Crystal; Space group; Theory; Remark; Calculated energy gap [eV]
Tm₆TeO₁₂; R-3, rhombohedral; hybrid DFT (HSE06); 4f levels left out; 4.73
Ag₂PdCa₈; C2/m, monoclinic; DFT (r2SCAN); -; 0.00